Calculated properties

At the PBEsol+DMFT level, W<sub>2</sub>NiP<sub>3</sub> in C2/m, No. 12 shows a maximum PM-phase persistent d-shell moment of 0.052 μ_B, a highest instantaneous on-site magnetic moment of the d electrons of 0.999 μ_B and a quasiparticle mass enhancement 1/Z of 1.067.

According to PBEsol+DMFT, cobalt arsenide sulfide in Pmn2<sub>1</sub>, No. 31 has a maximum PM-phase persistent d-shell moment of 0.000 μ_B and a highest instantaneous on-site magnetic moment of the d electrons of 1.321 μ_B.

According to PBEsol+DMFT, a thin (101)-oriented layer of Mg<sub>3</sub>RhAg<sub>2</sub> (thickness t ≈ 9 Å (ordered-cell indices), Zn substitution at the outermost Ag sites) has a maximum PM-phase persistent d-shell moment of 0.030 μ_B, a highest instantaneous on-site magnetic moment of the d electrons of 0.914 μ_B and a quasiparticle mass enhancement 1/Z of 1.018.

According to PBEsol+DMFT, V6CrOs5 in Immm has a maximum PM-phase persistent d-shell moment of 0.228 μ_B, a highest instantaneous on-site magnetic moment of the d electrons of 1.889 μ_B and a quasiparticle mass enhancement 1/Z of 1.221.